r2SCAN+rVV10 predicts that the reaction Si-O + H2O → Si-OH + H-O of one molecule with one Si-O bond in densified form of amorphous SiO$_{2}$ (for one representative 1.61 Å Si–O bond, attacked Si coordinated by 4 O, leaving O by 2 Si, Si–O–Si angle 143°) (remark: not checked against measurements; the glass is a bond-switching model; other bonds change too) has an insertion energy of the intact molecule from the gas phase to a site beside the bond in the empty glass of 0.34 eV.
PBE0-D3(BJ) on r2SCAN+rVV10 geometries gives the reaction Si-C + CH3OH → Si-OCH3 + H-C of one molecule with one Si-C bond in hydrogenated amorphous silicon carbonitride (SiCN:H) with 39% H (modelled as Si36N22C28H54) (at one 1.92 Å bond picked for a low transition state, with the attacked Si bonded to 2 N and 2 C, and the leaving C to 1 H and 3 Si at angles of 93°, 102° and 146° to the bond) (remark: not checked against measurements; the glass is a bond-switching model) an insertion energy of the intact molecule from the gas phase to a site beside the bond in the empty glass of -0.57 eV.
r2SCAN on r2SCAN+rVV10 geometries gives the reaction Si-O + H2 → Si-H + H-O of one molecule with one Si-O bond in amorphous silicon oxycarbide with 9% C and no H (modelled as Si42C10O64) (at one 1.67 Å bond picked for a low transition state, with the attacked Si bonded to 4 O, and the leaving O to 2 Si at an angle of 158° to the bond) (remark: not checked against measurements; the glass is a bond-switching model) an insertion energy of the intact molecule from the gas phase to a site beside the bond in the empty glass of -0.03 eV.
r2SCAN on r2SCAN+rVV10 geometries predicts that the reaction Al-O + NH3 → Al-NH2 + H-O of one molecule with one Al-O bond in amorphous HfAl2O5 (at one 1.79 Å bond picked as typical, with the attacked Al bonded to 4 O, and the leaving O to 1 Al and 2 Hf at angles of 120° and 128° to the bond) (remark: not checked against measurements; a learned potential made the glass; other bonds change too; the search is unsure in glasses with a metal) has an insertion energy of the intact molecule from the gas phase to a site beside the bond in the empty glass of 0.38 eV.
PBE0-D3(BJ) on r2SCAN+rVV10 geometries gives the reaction Zr-O + H2 → Zr-H + H-O of one molecule with one Zr-O bond in ZrO$_{2}$ in the amorphous state (single typical site: bond length 2.12 Å, Zr under attack with 7 O neighbors, departing O with 3 Zr neighbors and angles to the bond of 107° and 108°) (remark: not checked against measurements; a learned potential made the glass; the search is unsure in glasses with a metal) an insertion energy of the intact molecule from the gas phase to a site beside the bond in the empty glass of 1.07 eV.
rev-vdW-DF2 on r2SCAN+rVV10 geometries gives the reaction Si-O + HBr → Si-Br + H-O of one molecule with one Si-O bond in phosphosilicate glass with one P to eight Si (modelled as Si32P4O74) (at one 1.62 Å bond picked as typical, with the attacked Si bonded to 4 O, and the leaving O to 2 Si at an angle of 148° to the bond) (remark: not checked against measurements; the glass is a bond-switching model) an insertion energy of the intact molecule from the gas phase to a site beside the bond in the empty glass of 1.00 eV.
rev-vdW-DF2 on r2SCAN+rVV10 geometries gives the reaction Si-O + HCl → Si-Cl + H-O of one molecule with one Si-O bond in amorphous SiO2 with one OH group to six Si (modelled as Si36O75H6) (at one 1.6 Å bond picked as typical, with the attacked Si bonded to 4 O, and the leaving O to 2 Si at an angle of 150° to the bond) (remark: not checked against measurements; the glass is a bond-switching model) an insertion energy of the intact molecule from the gas phase to a site beside the bond in the empty glass of -0.40 eV.
rev-vdW-DF2 on r2SCAN+rVV10 geometries predicts that the reaction Si-O + HCl → Si-Cl + H-O of one molecule with one Si-O bond in amorphous porous organosilicate (SiCOH) with a 2:3 molar ratio of methyl groups to silicon (Si$_{27}$C$_{18}$O$_{45}$H$_{54}$ structural model) (one site selected for low final-state energy, d(Si–O) = 1.63 Å, ∠Si–O–Si = 151°, attacked Si with 3 O and 1 C neighbors, leaving O with 2 Si) (remark: not checked against measurements; the glass is a bond-switching model) has an insertion energy of the intact molecule from the gas phase to a site beside the bond in the empty glass of -0.34 eV.
rev-vdW-DF2 on r2SCAN+rVV10 geometries gives the reaction Zr-O + H2O → Zr-OH + H-O of one molecule with one Zr-O bond in ZrSiO$_{4}$ in the amorphous state (one bond chosen for a low-lying TS, d(Zr–O) = 2.09 Å, ∠Zr–O–Zr = 98° and 149° from this bond, 5 O on the attacked Zr, 3 Zr on the leaving O) (remark: not checked against measurements; a learned potential made the glass; other bonds change too; the search is unsure in glasses with a metal) an insertion energy of the intact molecule from the gas phase to a site beside the bond in the empty glass of -1.15 eV.
rev-vdW-DF2 on r2SCAN+rVV10 geometries gives the reaction Ta-O + NH3 → Ta-NH2 + H-O of one molecule with one Ta-O bond in Ta$_{2}$O$_{5}$ in the amorphous state (one bond chosen for product stability, 1.92 Å long, coordination 5 O at the attacked Ta and 2 Ta at the leaving O, angle at that O 153°) (remark: not checked against measurements; a learned potential made the glass; the search is unsure in glasses with a metal) an insertion energy of the intact molecule from the gas phase to a site beside the bond in the empty glass of -0.58 eV.
r2SCAN+rVV10 predicts that the reaction Si-O + HF → Si-F + H-O of one molecule with one Si-O bond in amorphous SiOCN (hydrogen content 11 at.%, cell composition Si$_{40}$O$_{40}$N$_{18}$C$_{10}$H$_{14}$) (one representative 1.66 Å bond in a 120° Si–O–Si linkage, with 2 O, 1 N and 1 C ligands on the attacked Si and 2 Si on the leaving O) (remark: not checked against measurements; the glass is a bond-switching model) has an insertion energy of the intact molecule from the gas phase to a site beside the bond in the empty glass of -0.53 eV.
r2SCAN+rVV10 gives the reaction S-S + HF → S-F + H-S of one molecule with one S-S bond in amorphous GeS2 (at one 2.05 Å bond picked as typical, with the attacked S bonded to 1 S and 1 Ge, and the leaving S to 2 S at an angle of 107° to the bond) (remark: not checked against measurements; a learned potential made the glass) an insertion energy of the intact molecule from the gas phase to a site beside the bond in the empty glass of -0.36 eV.